GGA-PBE gives the (110) face of ordered LiCl$_{0.5}$Br$_{0.5}$ in P4/mmm (film 16.0 angstroms in thickness) a mean distance to the nearest neighbour of 2.575 Å, a distance between the film's outermost nuclei of 13.79 Å and a shortest distance between two atoms of 2.424 Å.
GGA-PBEsol gives a neutral As-site vacancy (site 1 of 2) in ordered AlP$_{0.75}$As$_{0.25}$ in Pm (calculated in a cell of 32 atoms) a mean outward shift of the defect site's first shell of neighbours of -0.270 Å and a largest shift of a host atom of 0.384 Å.
GGA-PBE predicts that the (10$\bar{1}$1) face of akimotoite (MgSiO$_3$) (film 15.6 angstroms in thickness) has an ionization potential of 5.48 eV.
HSE predicts that a film with its surfaces parallel to the (010) planes of ordered CaSn$_{0.5}$Ge$_{0.5}$ (~9 Å thick, indexed on the ordered crystal's axes, outermost Ca replaced by Sr) has a work function of 3.24 eV.
r²SCAN predicts that a substitutional Cd dopant in hcp Al (substitution level 1/48) (remark: doubtful) has a density of states within about 0.4 eV of the Fermi level of 0.348 states/eV per atom.
BLYP gives hcp Li a density of states within about 0.4 eV of the Fermi level of 0.466 states/eV per atom.
GGA-PBE gives a neutral Hf-site vacancy (site 1 of 2) in ordered Hf$_{0.8}$Zr$_{0.2}$N in R$\bar{3}$m (calculated in a cell of 30 atoms) a mean outward shift of the defect site's first shell of neighbours of 0.084 Å and a largest shift of a host atom of 0.092 Å.
LDA gives Cs3KPb2O6 in Pm (remark: doubtful) a hole mass (harmonic mean over directions) of 2.279 m_e.